First-principles data

orthorhombic Rb2MnBr2Cl2 (space group Cmm2, orthorhombic) ((2+2) SL) was studied in LDA (remark: not the ground state), where its largest spin moment on one atom equals 4.275 μB, its magnetocrystalline anisotropy (positive for an easy axis) equals -0.013 meV/atom, its magnetocrystalline anisotropy per volume (positive for an easy axis) equals -0.070 MJ/m³ and its orbital moment of the most magnetic element equals 0.009 μB.
trigonal Cs2MoI6 (space group P-3m1, trigonal) was studied in r2SCAN, where its volume equals 43 Å³ per atom.
rhombohedral TaSeS (space group R3m, rhombohedral) ((2+2) SL) was studied in r²SCAN-L, where its density of states within about 0.4 eV of the Fermi level equals 0.499 states/eV per atom.
tetragonal BaCu2O2 (space group I4_1/amd, tetragonal) was studied in HSE06, where its calculated band gap equals 2.7 eV.
tetragonal MnPdAl2 (space group P4/mmm, tetragonal) was studied in MACE-MPA-0 (machine-learned potential) (remark: doubtful: it relaxed to a cell whose proportions differ from the given one's by over 8%), where its bulk modulus equals 112 GPa.
Within HSE06, Hf8VMo (space group P21/m) (2 + 2 superlattice) is found to have a calculated band gap of 0.0 eV.
chalcopyrite-type zinc tin phosphide was studied in PBEsol, where its volume equals 22 Å³ per atom.
tetragonal Ca2Sn2AsP (space group P4mm, tetragonal) was studied in WC, where its density of states within about 0.4 eV of the Fermi level equals 0.235 states/eV per atom.
Within vdW-DF-cx, trigonal Zr2Sn2S5Se2Te (space group P3m1, trigonal) ((2+2) SL) is found to have a density of states within about 0.4 eV of the Fermi level of 0.182 states/eV per atom.
Within HISS, rhombohedral CsScO2 (space group R-3m, rhombohedral) is found to have a calculated band gap of 4.3 eV.
cubic NbCoNi4 (space group F-43m, cubic) was studied in PBEsol+DMFT, where its largest lasting moment of a d shell in the paramagnet equals 1.294 μB, its largest instantaneous moment of a d shell equals 1.760 μB and its mass enhancement of the quasiparticles equals 3.193.
Within MACE-MPA-0 (machine-learned potential), tetragonal Fe3Co2Ir2Cu (space group P4mm, tetragonal) ((1+1) SL) is found to have a bulk modulus of 201 GPa.
Within LDA, tetragonal Pt4CuAuIn2 (space group P4/nmm, tetragonal) ((2+2) SL) is found to have a density of states within about 0.4 eV of the Fermi level of 0.310 states/eV per atom.
monoclinic KNaNbCl2Br4 (space group C2/m, monoclinic) ((2+2) SL) was studied in PBEsol, where its formation energy equals -1.4 eV per atom.
hexagonal LuScH2Br4 (space group P-6m2, hexagonal) ((1+1) SL) was studied in r²SCAN+D3(BJ), where its volume equals 20 Å³ per atom.
tetragonal Ta2V2GeSi (space group P4mm, tetragonal) was studied in mBEEF, where its density of states within about 0.4 eV of the Fermi level equals 0.528 states/eV per atom.